First-principles data

Within TM, VCrGe2O8 (Imm2) is found to have a DOS within ~0.4 eV of EF of 0.243 states/eV per atom, a spin polarization around the Fermi energy of 99.87 % and a max. atomic spin moment ms of 2.342 μ_B.

Within PET-MAD-S 1.6 (machine-learned potential), Hg5S2Se2Te(100) (I-4m2) (8.7 Å thick film) is found to have a surface energy γ of 0.2 J/m^2.

Within DFT (LDA), Ti4AlSnC2(11-20) (P-6m2) (7.7 Å thick film) is found to have a DOS within ~0.2 eV of EF of 0.670 states/eV per atom.

A neutral Cr vacancy (next to 8 Al and 6 Cr) in CrAl (Pnma) (32-atom cell) was studied in MN12-SX (remark: doubtful: the moment doesn't fit the electron count, so bands are partly filled on this k-mesh), where its calculated HOMO-LUMO energy gap ΔEHL equals 0.000 eV, its total spin magnetic moment of the cell equals 5.5 μ_B and its max. atomic spin moment ms equals 3.366 μ_B.

Within rVV10, a two-dimensional structure of W2SeTe3 (Cm) (N = 4 layers) (remark: doubtful) is found to have an ionization energy of 4.1 eV.

Hg2ZnCd7S4Se6 (Cm) was studied in Stillinger-Weber (force field), where its bulk modulus B0 equals 59 GPa.

The (11-20) facet of zinc metasilicate (ZnSiO3) (R3m) (11.0 Å thick film) was studied in DFT (r2SCAN), where its surface energy γ equals -0.1 J/m^2.

CsCl-type CsH (Pm-3m) was studied in PET-OMAD-S (machine-learned potential), where its formation energy per atom equals -0.2 eV/atom. In the lab, CsH (rock-salt, Fm-3m) shows a formation enthalpy of -0.293 eV/atom.

Within hybrid DFT (HSE06), a neutral Ga vacancy (6-fold site) in Y3Cu2Ga9 (C2/m) (28-atom cell, from the pure elements) (remark: doubtful: it includes the strain energy of another functional's geometry) is found to have a defect formation energy of 0.9 eV.

A neutral Pd vacancy in Pd3In (P63/mmc) (24-atom cell, Pd-rich) was studied in DFT-PBEsol, where its defect formation energy equals 1.2 eV.

Within DFT (r2SCAN), NaTaN2(110) (I-42d) (15.0 Å thick film) is found to have a surface energy γ of 2.0 J/m^2.

Within BLYP, a neutral O interstitial in GeSi5 (P-6m2) (48-atom cell) is found to have a calculated maximum gap around the Fermi energy of 0.541 eV and a calculated HOMO-LUMO energy gap ΔEHL of 0.541 eV.